First-principles data

Formula & Space group & Case & Theory & Remark & Result & expt. \\
\hline
MgZnGe2O6 & R3 & - & mBJ & - & calculated band gap 4.62 eV & - \\
Hf$_{2}$Zr$_{2}$NbC$_{3}$N$_{2}$ & Imm2 & - & GGA-PBEsol & - & energy of formation -1.33 eV/atom & - \\
ordered Sn$_{0.25}$Ge$_{0.75}$I$_{2}$ & R$\bar{3}$m & two-dimensional (2D) nanosheet, 1-layer-thick film & rVV10 & - & mean distance to the nearest neighbour 3.071 Å; height between the outermost atoms 3.660 Å; lattice constant a 8.675 Å & - \\
RuPt$_{4}$ & I4/mmm & - & GGA-PBEsol & - & density of states within about 0.4 eV of the Fermi level 1.291 states/eV per atom & - \\
Hf$_{2}$CSi & Pmn2$_{1}$ & (100) facet, film 9.6 angstroms in thickness & GGA-PBE & - & calculated band gap 0.00 eV & - \\
Bi$_{2}$Sb$_{2}$SeTe$_{5}$ & P2/m & - & PET-OMat-S+D3(BJ) (machine-learned potential) & without LO-TO splitting & top optical phonon 160 cm-1 & - \\
MoPt2-type VNi$_{2}$ & - & (010) facet, film 3.6 angstroms in thickness & MEAM (force field) & - & surface energy 2.46 J/m2 & - \\
SiGe & C2/m & (001) surface, 10.2 Å film, hydrogen-capped & GLLB-SC & - & calculated band gap 1.93 eV & Si0.5Ge0.5 (alloy, amorphous): optical gap = 1.43 eV (film, hydrogenated a-Si,Ge:H, about 50 at.% Ge, magnetron sputtered, Tauc plot) \\
NaAgCl$_{2}$ & P3m1 & Mn$_{Ag}$ (site 2 of 3), site fraction 1/9 & PET-OMat-S (machine-learned potential) & - & substitution energy 0.09 eV & - \\
tetragonal SnO & - & two-dimensional (2D) nanosheet, 1-layer-thick film & DFT-LDA & - & cleavage energy 0.57 J/m2 & - \\
ReW$_{2}$MoO$_{12}$ & P4mm & - & MACE-MPA-0 (machine-learned potential) & - & volume 14.3 Å³/atom & - \\
AlIn3Sb4 & P-43m & - & AM05 & doubtful: it includes the strain energy of another functional's geometry & energy of mixing from InSb and AlSb in the F-43m structure 6.277 meV/atom & - \\
In$_{3}$ScAl$_{2}$N$_{6}$ & P31m & Mg$_{In}$, site fraction 1/9 & AM05 & doubtful: it includes the strain energy of another functional's geometry & substitution energy -0.10 eV & - \\
HInO2 & Pmn21 & (100) surface, 6.7 Å film & HSE06@PBE & - & electron affinity 4.92 eV & - \\
gray antimony (Sb) & - & H$_{i}$ (q = 0), 32-atom simulation cell, with respect to the elemental phases & GGA-PBE & doubtful: it includes the strain energy of another functional's geometry & defect formation energy 1.25 eV & - \\
AlB$_{5}$N$_{6}$ & Cm & P$_{N}$ (site 3 of 6), site fraction 1/24 & LAK & doubtful: it includes the strain energy of another functional's geometry & substitution energy 4.52 eV & - \\